Computed values

When Al2NP [P-6m2] (at 2 GPa) is calculated with PBE+D3(BJ), the ΔV/V is -3.047 %.
We ran PBE on Mg2AsCl [R3m, rhombohedral] and found that its formation energy per atom is -0.83 eV per atom.
We ran MACE-MPA-0 (machine-learned potential) on In2GaAl3N6 [Cm, monoclinic] (+1.6% uniaxial deformation along [010]) and found that its elastic strain energy is 2.242 meV atom⁻¹ and its tension-positive uniaxial stress is 3.558 GPa.
We ran HSE06 on a 2D form of PbSnI4 and found that its calculated min. direct gap is 3.223 eV.
When LaNi2SnSi [I4mm] is calculated with PBEsol, the average volume per atom is 18.0 Å³/atom.
When AgAsF4 [Cmmm, orthorhombic] is calculated with PBEsol, the conduction-band effective mass is 0.87 m_0.
When a sheet of TiVO4 (-1.5% uniaxial strain in its plane, at right angles to a shortest lattice vector) is calculated with PBE, the total magnetic moment per atom is 0.17 μB per atom.
When Zn6S2Se3Te [Cm, monoclinic] (under uniaxial strain of -3.6% in the [010] direction, other dimensions fixed) is calculated with HSE06@PBE, the calculated energy band gap is 1.92 eV.
When Hf2TiNiSi4 [Pm, monoclinic] ([100], [010] shear strain component = +1.8%) is calculated with r2SCAN, the calculated energy band gap is 0.00 eV.
When Y2Sc3InN6 [Cm, monoclinic] is calculated with LDA, the conduction-band effective mass is 0.24 m_0.
When YSc [P-6m2, hexagonal] (+0.75% uniaxial deformation along [0001]) is calculated with rSCAN, the DOS within ~0.2 eV of EF is 1.821 states/eV per atom and the mean Fermi velocity ⟨vF⟩ is 2.660 10⁵ m/s.
When beta1-NiZn [P4/mmm] (-1.5% uniaxial strain along [100]) is calculated with PBEsol, the unit-cell edge length c is 3.275 Å, the D_calc is 8.994 g cm⁻³, the mean nearest-neighbour distance is 2.486 Å, the d_min(Ni–first shell) is 2.486 Å, the maximum first-shell bond length around nickel is 2.661 Å and the average lateral strain is 0.573 %. In the lab, unstrained NiZn (L1_0, P4/mmm) shows a = 2.73, c = 3.19 Å.
When a sheet of TaWS3Se (-1% uniaxial strain in its plane, at right angles to a shortest lattice vector) is calculated with r2SCAN+rVV10 (remark: doubtful), the WF is 5.77 eV.
When BAlP2 [P3m1, trigonal] is calculated with PBEsol (remark: doubtful), the average electronic part of the relative permittivity is 10.17.
When TiCo2Bi [Fm-3m] is calculated with LDA, the mean Fermi velocity ⟨vF⟩ is 1.591 10⁵ m/s.
When Ba2LaNbO6 [Fm-3m, cubic] (lattice parameters set to Ba2YNbO6 values) is calculated with HSE06@PBE, the calculated energy band gap is 4.87 eV.